Mn5Si3-type pentaniobium trisilicide, substitutional Pt on the Si site, 8.33% Pt doping by HISS => mean density of states in a window of roughly ±0.4 eV centred on EF 0.429 states/eV per atom
CaYSe2 in P4/mmm by r2SCAN+SOC => mean density of states in a window of roughly ±0.4 eV centred on EF 0.297 states/eV per atom
Ti2V2CrC5 in R3m, neutral Ti-on-V antisite (site 2 of 2), 40-atom cell by r²SCAN (remark: doubtful: the cells may differ in a second way, such as a distortion that only some of them made, so their differences needn't come from the stated change) => mean density of states in a window of roughly ±0.4 eV centred on EF 0.376 states/eV per atom, spin polarization ratio near the Fermi energy 16.36 %, net spin magnetisation per cell 6.866 Bohr magnetons, largest atomic spin magnetic moment 1.964 Bohr magnetons
tetragonal La1 Mo1 O6 Ra2 in I4/mmm, substitutional S on the O site, substitution level 1/18 by r2SCAN+SOC => mean density of states in a window of roughly ±0.4 eV centred on EF 0.417 states/eV per atom